Simulation summary

Hf4S3SeTe4 (P3m1); GGA-PBE (remark: doubtful: it includes the strain energy of another functional's geometry); E$_{form}$: -1.3 eV per atom
CuPb2Sn2 (Ccc2); PET-OMAD-S (machine-learned potential); E$_{form}$: 0.1 eV per atom